Task: estimate the DFT-r2SCAN result for Pd substituting for Pt in BaPtSnGe2 (I4mm) (1 in 5).
Answer: density of states N(E) averaged over approximately EF ± 0.4 eV 0.349 states/eV per atom

Task: estimate the DFT-HSE06 result for a vanadium atom occupying a titanium lattice site (site 1 of 3) in Ge2Pt5Si3Ti5 (Imm2, no. 44) (1 in 10).
Answer: computed HOMO-LUMO gap 1.145 eV, total spin magnetic moment of the cell 1 μ_B and largest local magnetic moment (spin contribution) 1.375 μ_B

Task: estimate the MS-B86bl result for a chlorine atom occupying a sulfur lattice site (site 2 of 6) in Cd2HgS3 (Cm, no. 8) (1 in 18) (remark: doubtful: it includes the strain energy of another functional's geometry).
Answer: substitutional energy 0.19 eV

Task: estimate the DFT-HSE06 result for a (100) slab of C4NiSc3 (Immm, no. 71) (5.1 Å film).
Answer: work function 3.69 eV

Q: What does mBEEF give for a barium atom occupying a calcium lattice site (site 3 of 5) in Ca11Sr (P4/mmm, no. 123) (1 in 22) (remark: doubtful: it includes the strain energy of another functional's geometry)?
A: The substitutional energy is 0.22 eV.

Task: estimate the DFT-r2SCAN result for Zr2V3W (R-3m).
Answer: cell parameter a 5.334 Å and lattice constant c 12.39 Å

Task: estimate the DFT-PBEsol result for a (110) slab of OSiTi3 (Cmcm, no. 63) (11.9 Å film).
Answer: surface energy σ 2.31 J/m2

Q: What does DFT (LDA) give for the (001) surface of MnNi2 (I41/amd) (10.8 Å film) (remark: doubtful: it includes the strain energy of another functional's geometry)?
A: The surface energy σ is 2.65 J/m2.

Task: estimate the DFT (LDA) result for a two-dimensional structure of InSe3Y (R3m, no. 160) (1 layer).
Answer: computed lowest direct band-gap energy E_dir 0.250 eV

Q: What does r²SCAN+rVV10 give for the (100) surface of Mn3Co4Ga (I4/mmm) (9.9 Å film) (remark: doubtful: it includes the strain energy of another functional's geometry)?
A: The surface energy σ is 2.55 J/m2.

Task: estimate the HISS result for AlGe2V8 (C2/m, no. 12).
Answer: computed energy gap 0.00 eV

Task: estimate the DFT-PBEsol result for a platinum atom occupying a copper lattice site (site 3 of 5) in Cu10InLa (Pmmm, no. 47) (1 in 20).
Answer: density of states N(E) averaged over approximately EF ± 0.4 eV 0.413 states/eV per atom